First-principles data

compound & space group & functional & formation energy [eV/atom] \\
\hline
V$_2$CN & P6$_3$/mmc, #194 & r2SCAN & -0.89 \\
GaAlSe$_3$ & C2/m, #12 & rev-vdW-DF2 & -0.67 \\
ScHf$_5$Pd$_{16}$Si$_7$ & P4/mmm, #123 & r2SCAN & -0.82 \\
MgHg4SeS4 & I-4 & r2SCAN & -0.50 \\
(NH4)3NaSn4F12 & P1 & r2SCAN & -1.62 \\
Ag$_{32}$OsO$_2$(N$_2$SO$_2$)$_7$N$_2$ & P1, #1 & r2SCANh & 0.00 \\
Pt$_2$Sn$_3$ & P6$_3$/mmc, #194 & r2SCAN & -0.51 \\
Nb$_{11}$Mo$_6$ReO$_{48}$ & P1, #1 & HSE06 & -2.36 \\
CaPoO3 & R-3 & r2SCAN & -2.00 \\
ZrZnSi & Pnma, #62 & r2SCAN & -0.62 \\
LiNi$_2$Ge$_2$ & P$\bar{3}$m1, #164 & r2SCAN & -0.30 \\
ZnInAl$_2$AsSe$_4$ & P1, #1 & r2SCAN+rVV10 & -0.81 \\
GaTaTe$_2$ & P$\bar{6}$m2, #187 & r2SCAN & -0.11 \\
LaBi$_7$S$_{12}$ & P2$_1$/m, #11 & r2SCAN+rVV10 & -0.71 \\
Bi3Mg2Br4 & P3 & r2SCAN+rVV10 & -1.10 \\
CuInGeSe$_4$ & I$\bar{4}$, #82 & r2SCAN+rVV10 & -0.44 \\